Simulation summary

[rev-vdW-DF2] CHCHCHC(CH)CHC on the (0001) surface of ruthenium: shortest C–Ru bond length between adsorbate and surface = 1.97 Å, shortest H–Ru bond length between adsorbate and surface = 1.96 Å, longest C-C bond length in the adsorbate = 1.48 Å, adsorbate C–H bond length = 1.16 Å